r2SCAN predicts that the (100) surface of Ti3WO (Pm-3m) has a surface energy of 2.0 J/m2.

PBEsol predicts that Zr₃P(301) surface (#62) has a surface energy of 2.0 J/m2.

r2SCAN predicts that ThHf₆ZrO₁₆(110) surface (#111) has a surface energy of 1.1 J/m2.

r2SCAN predicts that Ti₂GaN MAX phase(101̄1) surface has a surface energy of 2.0 J/m2.